Computed values

We ran HSE06 on Si substituting for P in BaTiP2S8 (P-3) (1 in 6) and found that its computed widest gap in the density of states around E_F is 1.646 eV and its computed HOMO-LUMO gap is 0.000 eV.
When V_Te^0 (site 3 of 4) in triclinic Hf3Zr2S6Te4 (P1, No. 1) (30-atom cell) is calculated with HSE06+D3(BJ), the D(E) averaged from about 0.4 eV below to about 0.4 eV above E_F is 0.321 states/eV per atom.
When Ta_Nb in hexagonal Nb3S4 (P63/m, No. 176) (1 in 12) is calculated with HSE06, the energy of substitution is 0.32 eV.
When Hf_Ti in tetragonal TiRuAl5 (P4/mmm, No. 123) (1 in 4) is calculated with MACE-MPA-0 (machine-learned potential), the energy of substitution is -0.02 eV.
We ran r2SCAN on Zn_Mg^0 in rhombohedral Ca2Mg3Zn (R-3m, No. 166) (24-atom cell) and found that its avg. 1NN radial relaxation around the defect (+ outward, − inward) is -0.075 Å and its largest host-atom relaxation distance is 0.084 Å.
When O_i^0 in triclinic Rb4CuSi2O7 (P-1, No. 2) (28-atom cell) is calculated with r2SCAN, the total magnetic moment per cell is 2 Bohr magnetons and the highest spin moment of any atom is 0.618 Bohr magnetons.
We ran r2SCAN+SOC on cubic Ba3Ta4O12 (Im-3m, No. 229) and found that its D(E) averaged from about 0.4 eV below to about 0.4 eV above E_F is 0.169 states/eV per atom.
When hexagonal LaPtPdIn (11-20) (P-6m2, No. 187) (9.2 Å film) is calculated with HSE06 (remark: doubtful: it includes the strain energy of another functional's geometry), the surface formation energy is 1.11 J/m^2.
When GaB5P6 (P3m1) is calculated with HSE06, the c33 is 428.5 GPa, the c44 is 108.9 GPa, the Poisson's ratio (Hill) is 0.161 and the empirical-model Hv is 19.67 GPa.
We ran HSE06 on 1T-Li2NiO2 (remark: doubtful: two programs disagree under PBEsol) and found that its computed electronic band gap is 4.93 eV.
We ran PBEsol+DMFT on rhombohedral VTa2NbC4 (R3m, No. 160) and found that its largest long-lived d-shell local moment in the paramagnetic state is 0.198 Bohr magnetons, its largest equal-time local magnetic moment of any d shell is 1.771 Bohr magnetons and its quasiparticle mass renormalization is 1.121.
We ran r2SCAN on the (10-11) surface of Pd3Zn2Al2 (R-3m) (10.8 Å film) and found that its work function Φ is 4.05 eV.